* Ta4V (Fmmm), (010) surface, 6.9 Å film: GGA-PBE density of states within about 0.2 eV of the Fermi level 1.311 states/eV per atom
* CuTe₂I (P2₁/c, No. 14), (100) slab, 7.9 Å film: RPBE work function 4.61 eV
* MgNi₂P (Pnma, No. 62), (100) slab, 6.4 Å film: MACE-MPA-0 (machine-learned potential) surface energy 1.52 J/m2
* alpha-BeSO₄, Fᵢ[0] defect, 30-atom cell, from the pure elements: GGA-PBE (remark: doubtful: it includes the strain energy of another functional's geometry) defect formation energy 1.14 eV
* YLuO₃ (P3m1, No. 156), (112̄0) slab, 5.4 Å film: SevenNet-0 (machine-learned potential) surface energy 1.50 J/m2
* marshite (CuI): HSE03 calculated band gap 2.48 eV; vs lab value: band gap 3.1 eV (γ, direct)
* BiSbS₃ (P2₁/m, No. 11), freestanding sheet, 2 layers: PBE+D3(BJ) mean distance to the nearest neighbour 2.666 Å, height between the outermost atoms 15.73 Å, mean spacing of the layers 9.166 Å
* SnSSe (P2₁/m, No. 11), freestanding sheet, 2 layers: HSE06@PBE electron affinity 5.02 eV
* Rb₂PtC₂ (P3̄m1, No. 164): GGA-PBE highest zone-centre vibration of the computed cell 1794 cm⁻¹
* fcc Fe (Fm3̄m, No. 225), (001) slab, 3.5 Å film: GGA-PBEsol (remark: not the ground state; doubtful: it includes the strain energy of another functional's geometry) surface energy 2.80 J/m2; vs lab value: Fe (γ, Fm-3m): mean surface energy 2.1 J/m² (polycrystal)
* Al2Se3 (Cc), neutral Se vacancy (site 3 of 3), 30-atom cell, Se-rich: GGA-PBEsol defect formation energy 2.28 eV
* MgCd₂Zn₃O₆ (P3m1, No. 156), Ag_Zn defect (site 2 of 3), 1 in 9: DFT-LDA (remark: doubtful: the moment doesn't fit the electron count, so bands are partly filled on this k-mesh) net spin moment of the cell 0.745 μB, largest spin moment on one atom 0.203 μB
* rock-salt NaF (Fm-3m), Ag substituting for Na, 1 in 16: PBE0 calculated widest gap near the Fermi level 6.078 eV, calculated gap between filled and empty levels 6.078 eV; vs lab value: undoped NaF (Fm-3m): band gap 11.9 eV
* WP₂ (C2/m, No. 12), Se_P defect (8-fold site), 1 in 24: MS2 (remark: doubtful: it includes the strain energy of another functional's geometry) substitution energy 1.03 eV
* InGaO3 (R-3), (0001) surface, 9.4 Å film: vdW-DF-C09 ionization energy 6.50 eV
* Co₂CuAg (P6̄m2, No. 187): SCAN density of states within about 0.4 eV of the Fermi level 0.547 states/eV per atom, spin polarisation near the Fermi level -49.43 %, largest spin moment on one atom 1.932 μB
* ordered MnSi₀.₅Ge₀.₅ (P2₁, No. 4): PET-OMat-S (machine-learned potential) (remark: without LO-TO splitting) top optical phonon 403 cm-1
* trigonal BaSi₂ (P3̄m1, No. 164), (112̄0) slab, 4.0 Å film: DFT-LDA work function 3.55 eV
* ilmenite-type MnSnO₃, Mn_Sn[0] defect, 40-atom cell: AM05 net spin moment of the cell 3 μB, largest spin moment on one atom 4.461 μB
* MoSeTe (P-3m1), sheet, 3 layers: PBE0@PBE (remark: doubtful) electron affinity 3.82 eV
* CuInO2 (P3m1), (11-20) surface, 8.6 Å film: GGA-PBEsol work function 4.74 eV
* hexagonal ZnS, Oᵢ[0] defect, 36-atom cell, Zn-rich: SevenNet-l3i5 (machine-learned potential) defect formation energy 0.30 eV
* RbBr (P4/mmm, No. 123), Se_Br defect, under +1% of biaxial strain in the (001) plane, 6.25% Se: DFT-LDA lattice constant a 4.007 Å, lattice constant c 3.919 Å, mean distance from the doped site to its 8 nearest neighbours 3.456 Å, change in volume per atom -0.899 %
* InTe-II, (001) slab, 15.7 Å film: GGA-PBEsol (remark: doubtful: it includes the strain energy of another functional's geometry) surface energy 0.34 J/m2
* Li4I3Cl (Pm-3m): rSCAN (remark: doubtful: it includes the strain energy of another functional's geometry) energy of formation -1.58 eV/atom
* Sr2HfTiO6 (I4/m): GGA-PBE energy of formation -3.23 eV/atom
* TiN, (001) slab, 8.5 Å film: GGA-PBE mean distance to the nearest neighbour 2.045 Å, distance between the film's outermost nuclei 6.455 Å, shortest distance between two atoms 1.968 Å
* R-Nb2O5 (C2/m), (100) surface, 12.9 Å film: GGA-PBEsol calculated smallest direct gap 2.334 eV; vs lab value: bulk Nb2O5 (orthorhombic, Pbam): band gap 3.5 eV
* NiCuAl2 (P4/mmm): r²SCAN energy of formation -0.47 eV/atom
* In2AlSb2As (Imm2), (010) surface, 6.6 Å film: r²SCAN ionization energy 4.95 eV
* Nb₃AlCN₃ (Pmm2, No. 25): GGA-PBE volume 10.5 Å³/atom
* wurtzite MgO (P6₃mc, No. 186), Mgᵢ[0] defect, 36-atom cell, Mg-rich: PBEsol+D3 (remark: doubtful: it includes the strain energy of another functional's geometry) defect formation energy 4.25 eV